niobium trisulfide-HP
functional: rev-vdW-DF2
volume per atom: 19 Å^3/atom

Br4Na2Zn (Pnma, orthorhombic)
functional: r2SCAN+rVV10
D_calc: 3.56 g/cm³
formation energy with respect to competing phases: -2 meV per atom
E_coh per atom: 2.87 eV atom⁻¹

AgCu3 (P4/nmm, tetragonal)
functional: r2SCAN meta-GGA
ΔEf: 0.1 eV atom⁻¹

B2HfTa (Amm2, orthorhombic)
functional: r2SCAN+rVV10
volume per atom: 12 Å^3/atom

Na2Ti2Sb2O (I4/mmm)
functional: r2SCAN+rVV10
net magnetic moment μ: 0.0 μ_B/atom

Bi2S2Se (R-3m, rhombohedral)
functional: HSE06 hybrid DFT
computed smallest direct gap: 1.88 eV
computed fundamental gap including spin–orbit effects: 0.94 eV
D_calc: 6.22 g/cm³
formation energy with respect to competing phases: 35 meV per atom

P2Sr (P2_1/c, monoclinic), (0 1 0) facet
functional: r2SCAN meta-GGA
remark: may be polar
surface formation energy: 0.8 J/m²

Ge4SeS3 (P-1), (001) surface
functional: r2SCAN+D4
IP: 5.1 eV

Ba3Si6O12N2 (P-3)
functional: G₀W₀@r2SCAN, before the exciton
computed G0W0 band gap without excitonic effects: 7.57 eV

BeO32Pb7Ti12 (Cm, monoclinic), (0 1 0) facet
functional: r2SCAN+rVV10
surface formation energy: 1.5 J/m²

Ag2ZnSnTeS3 (Cm)
functional: r2SCAN+rVV10
elastic shear modulus: 16 GPa
Young's modulus E: 44 GPa

Mg2PtSi (P6_3/mmc, hexagonal)
functional: r2SCAN meta-GGA
elastic shear modulus: 69 GPa
Young's modulus E: 170 GPa